[DFT (r2SCAN)] Zr₃Ru₃VSi₂ (P6̄2m, hexagonal), (101̄0) slab, 17.2 Å film: density of states within about 0.2 eV of the Fermi level = 0.699 states/eV per atom
[PBE+D3(BJ)] GaSbTe3 (R3m), sheet, 3 layers (remark: doubtful): density of states within about 0.2 eV of the Fermi level = 0.328 states/eV per atom
[AM05] rutile RuO₂: density of states within about 0.2 eV of the Fermi level = 0.584 states/eV per atom
[AM05] ScVMnCo (P4mm, tetragonal), (110) slab, 6.2 Å film (remark: doubtful): density of states within about 0.2 eV of the Fermi level = 1.260 states/eV per atom
[DFT-LDA] rock-salt InN, (001) slab, 4.7 Å film (remark: doubtful): density of states within about 0.2 eV of the Fermi level = 0.117 states/eV per atom
[WC] MgFe₂O₃, film, in (001) orientation,, about 13 Å thick, with Ni for the outermost Fe: density of states within about 0.2 eV of the Fermi level = 0.519 states/eV per atom, spin polarisation near the Fermi level = -70.61 %, largest spin moment on one atom = 3.577 μB
[DFT-LDA] orthorhombic CuTe, isolated sheet, 1 layer: density of states within about 0.2 eV of the Fermi level = 0.343 states/eV per atom
[SCAN] VSi₂, film, in (001) orientation,, about 10 Å thick, with Ta for the outermost V: density of states within about 0.2 eV of the Fermi level = 0.589 states/eV per atom
[DFT (PBE)] FeNiB₂ (Pmn2₁, orthorhombic), (010) slab, 20.8 Å film (remark: doubtful): density of states within about 0.2 eV of the Fermi level = 0.569 states/eV per atom
[DFT (PBE)] AlCu, (100) film, about 9 Å thick: density of states within about 0.2 eV of the Fermi level = 0.348 states/eV per atom
[PBE+rVV10L] LaRu₂P₂ (I4/mmm, tetragonal), (101) slab, 7.5 Å film: density of states within about 0.2 eV of the Fermi level = 0.766 states/eV per atom
[LDA (VWN)] VS₂ (P3̄m1, trigonal), isolated sheet, 1 layer: density of states within about 0.2 eV of the Fermi level = 0.782 states/eV per atom
[DFT (PBEsol)] HfZrNbN₃ (I4mm, tetragonal), (110) slab, 4.5 Å film: density of states within about 0.2 eV of the Fermi level = 0.448 states/eV per atom
[PBE+D3(BJ)] TaSnS3Se (Pm), sheet, 2 layers: density of states within about 0.2 eV of the Fermi level = 0.389 states/eV per atom
[DFT-LDA] Heusler FeCo2In (Fm-3m) (remark: doubtful): density of states within about 0.2 eV of the Fermi level = 0.407 states/eV per atom, spin polarisation near the Fermi level = -0.42 %
[DFT (PBEsol)] HfTi₂N₃ (P3̄m1, trigonal), (101̄0) slab, 7.9 Å film (remark: doubtful: the average over energy may be far from the value at the Fermi level itself, and can even change the other way): density of states within about 0.2 eV of the Fermi level = 0.509 states/eV per atom
[DFT (PBEsol)] HFeSe₂ (Pnma, orthorhombic), (100) slab, 11.9 Å film (remark: doubtful): density of states within about 0.2 eV of the Fermi level = 0.749 states/eV per atom
[DFT (PBEsol)] Mn2As, (100) film, about 7 Å thick, with Fe for the outermost Mn: density of states within about 0.2 eV of the Fermi level = 0.848 states/eV per atom, spin polarisation near the Fermi level = -15.64 %, largest spin moment on one atom = 3.295 μB
[DFT (PBE)] Fe₂O₃ (R3̄c, rhombohedral), (0001) slab, 4.4 Å film (remark: doubtful): density of states within about 0.2 eV of the Fermi level = 0.752 states/eV per atom, spin polarisation near the Fermi level = 31.39 %, largest spin moment on one atom = 2.524 μB
[DFT-LDA] TiGeSi (Fdd2, orthorhombic), (010) slab, 10.7 Å film: density of states within about 0.2 eV of the Fermi level = 0.659 states/eV per atom
[DFT (r2SCAN)] Ti₂Mo₂CN₃ (Imm2, orthorhombic), (100) slab, 5.7 Å film: density of states within about 0.2 eV of the Fermi level = 0.350 states/eV per atom
[DFT (r2SCAN)] LiRuIn2 (Fm-3m), (110) surface, 4.5 Å film: density of states within about 0.2 eV of the Fermi level = 0.584 states/eV per atom
[DFT (PBEsol)] CeFeSi (P4/nmm, tetragonal), (100) slab, 10.0 Å film (remark: doubtful: the average over energy may be far from the value at the Fermi level itself, and can even change the other way): density of states within about 0.2 eV of the Fermi level = 1.297 states/eV per atom
[vdW-DF-cx] Ni₃Sn₂Sb₂ (C2/m, monoclinic), (001) slab, 15.1 Å film: density of states within about 0.2 eV of the Fermi level = 0.449 states/eV per atom